{"formula": "Mg at the Σ5 (210)[001] symmetric tilt grain boundary in bcc W", "case": "substituting for W 1.6 Å from the boundary plane, one solute atom per 0.90 nm²", "xc": "r²SCAN", "remark": "this method missed its lab check", "ΔE_seg (bulk W substitutional reference, negative = exothermic segregation) [eV]": -0.70}